Calculated properties

Calculations on C9H10N4O4 (P-1) with r2SCAN+rVV10 yield a nearest-neighbour bond length d(H–N) of 1.02 Å, a nearest-neighbour bond length d(C–H) of 1.08 Å, a nearest-neighbour bond length d(O–N) of 1.22 Å and a nearest-neighbour bond length d(C–N) of 1.29 Å.
Calculations on Zr6CoPd (I4/mmm) with r²SCAN yield a nearest-neighbour bond length d(Zr–Co) of 2.85 Å, a nearest-neighbour bond length d(Zr–Pd) of 2.85 Å and a NN Zr–Zr separation of 3.14 Å.
With r²SCAN, we obtain for Sr2PdPtIn4 (Amm2) a nearest-neighbour bond length d(Pd–In) of 2.79 Å, a nearest-neighbour bond length d(Pt–In) of 2.79 Å, a nearest-neighbour bond length d(Sr–Pd) of 3.07 Å and a nearest-neighbour bond length d(Sr–Pt) of 3.09 Å.
Calculations on CsPaMoO6 (Imma) with r²SCAN yield a nearest-neighbour bond length d(Mo–O) of 1.90 Å, a nearest-neighbour bond length d(Pa–O) of 2.15 Å and a nearest-neighbour bond length d(Cs–O) of 3.37 Å.
Calculations on YScIrO6 (P-31c) with r²SCAN yield a nearest-neighbour bond length d(Ir–O) of 1.93 Å, a nearest-neighbour bond length d(Sc–O) of 2.09 Å and a nearest-neighbour bond length d(Y–O) of 2.29 Å.
Calculations on Y2CoZn2 (C2/m) with r²SCAN yield a nearest-neighbour bond length d(Co–Zn) of 2.44 Å, a NN Zn–Zn separation of 2.63 Å and a nearest-neighbour bond length d(Y–Co) of 2.81 Å.
Calculations on ZrPdAl (P-62c) with r²SCAN yield a nearest-neighbour bond length d(Pd–Al) of 2.56 Å and a nearest-neighbour bond length d(Zr–Pd) of 2.78 Å.
Calculations on ZrTiI6 (C2/m) with r2SCAN+U+rVV10 yield a nearest-neighbour bond length d(Zr–I) of 2.86 Å and a nearest-neighbour bond length d(Ti–I) of 2.88 Å.
Calculations on Th2Zn17-type Y2Fe17 with r²SCAN yield a NN Fe–Fe separation of 2.39 Å and a nearest-neighbour bond length d(Y–Fe) of 3.00 Å.
With r²SCAN, we obtain for Ti4Nb4Rh (I4/mmm) a nearest-neighbour bond length d(Ti–Rh) of 2.71 Å and a NN Nb–Nb separation of 2.79 Å.
Calculations on Ba8IrPt2Au (Cmmm) with r²SCAN yield a nearest-neighbour bond length d(Ba–Ir) of 3.06 Å, a nearest-neighbour bond length d(Ba–Pt) of 3.12 Å and a nearest-neighbour bond length d(Ba–Au) of 3.27 Å.
Calculations on CsNa2VO4 (I-42m) with r²SCAN yield a nearest-neighbour bond length d(V–O) of 1.72 Å, a nearest-neighbour bond length d(Na–O) of 2.38 Å and a nearest-neighbour bond length d(Cs–O) of 2.94 Å.
Calculations on SrGeO3 (strontium metagermanate) (P212121) with r²SCAN yield a nearest-neighbour bond length d(Ge–O) of 1.72 Å and a nearest-neighbour bond length d(Sr–O) of 2.49 Å.
With r²SCAN, we obtain for double half-Heusler Ti2Ni2InSb a nearest-neighbour bond length d(Ni–Sb) of 2.52 Å, a nearest-neighbour bond length d(Ti–Ni) of 2.55 Å and a nearest-neighbour bond length d(Ni–In) of 2.59 Å.
With r²SCAN, we obtain for Y4Ru2Cu (R-3m) a nearest-neighbour bond length d(Y–Ru) of 2.91 Å and a nearest-neighbour bond length d(Y–Cu) of 2.97 Å.
Calculations on CaLa2YRh (P4/mmm) with r²SCAN yield a nearest-neighbour bond length d(La–Rh) of 2.81 Å, a nearest-neighbour bond length d(Y–Rh) of 2.84 Å and a nearest-neighbour bond length d(Ca–Y) of 3.97 Å.
Calculations on Ba3Sr2Pt2 (C2/m) with r²SCAN yield a nearest-neighbour bond length d(Sr–Pt) of 3.04 Å and a nearest-neighbour bond length d(Ba–Pt) of 3.28 Å.
With r²SCAN, we obtain for Na3RuO5 (P3121) a nearest-neighbour bond length d(Ru–O) of 1.74 Å and a nearest-neighbour bond length d(Na–O) of 2.29 Å.
With r²SCAN, we obtain for Li3AgO3 (P42/mnm) a nearest-neighbour bond length d(Li–O) of 1.91 Å and a nearest-neighbour bond length d(Ag–O) of 1.98 Å.
Calculations on Th4Pt3Au (Imm2) with r²SCAN yield a nearest-neighbour bond length d(Th–Pt) of 2.97 Å and a nearest-neighbour bond length d(Pt–Au) of 3.08 Å.
Calculations on Li3TbBi2 (P-3m1) with r²SCAN yield a nearest-neighbour bond length d(Li–Bi) of 2.78 Å, a NN Li–Li separation of 2.89 Å and a nearest-neighbour bond length d(Tb–Bi) of 3.23 Å.
Calculations on Ir2TaSi (Cmcm) with r²SCAN yield a nearest-neighbour bond length d(Ir–Si) of 2.37 Å and a nearest-neighbour bond length d(Ta–Si) of 2.64 Å.
Calculations on Y3Mg3Au2Zn (P-62m) with r²SCAN yield a nearest-neighbour bond length d(Mg–Zn) of 2.75 Å, a nearest-neighbour bond length d(Mg–Au) of 2.94 Å and a nearest-neighbour bond length d(Y–Au) of 3.06 Å.
Calculations on Ni7Cu3 (C2/m) with r²SCAN yield a NN Ni–Ni separation of 2.45 Å and a nearest-neighbour bond length d(Ni–Cu) of 2.46 Å.
Calculations on YMg3Cu (Cmmm) with r²SCAN yield a nearest-neighbour bond length d(Mg–Cu) of 2.60 Å and a nearest-neighbour bond length d(Y–Cu) of 2.95 Å.
With r2SCAN+U+rVV10, we obtain for ordered CoBr1.5Cl0.5 (Pmm2) a nearest-neighbour bond length d(Co–Cl) of 2.29 Å and a nearest-neighbour bond length d(Co–Br) of 2.41 Å.
Calculations on Rb3Mg2MnCl9 (P-3m1) with r2SCAN+U+rVV10 yield a nearest-neighbour bond length d(Mg–Cl) of 2.49 Å, a nearest-neighbour bond length d(Mn–Cl) of 2.52 Å and a nearest-neighbour bond length d(Rb–Cl) of 3.53 Å.
With r2SCAN+U, we obtain for TbCrO4 (I41/a) a nearest-neighbour bond length d(Cr–O) of 1.71 Å and a nearest-neighbour bond length d(Tb–O) of 2.34 Å.
Calculations on CuP (Cmcm) with r²SCAN yield a NN P–P separation of 2.23 Å and a nearest-neighbour bond length d(Cu–P) of 2.25 Å.
With r2SCAN+U, we obtain for CuMg3O4 (Cmmm) a nearest-neighbour bond length d(Cu–O) of 1.98 Å and a nearest-neighbour bond length d(Mg–O) of 2.05 Å.
With r2SCAN+rVV10, we obtain for PtTe2Br (C2/m) a nearest-neighbour bond length d(Pt–Te) of 2.68 Å and a nearest-neighbour bond length d(Te–Br) of 3.31 Å.
With r2SCAN+rVV10, we obtain for CsRbBe2As2 (Cm) a nearest-neighbour bond length d(Be–As) of 2.21 Å, a nearest-neighbour bond length d(Cs–Be) of 3.42 Å and a nearest-neighbour bond length d(Rb–Be) of 3.44 Å.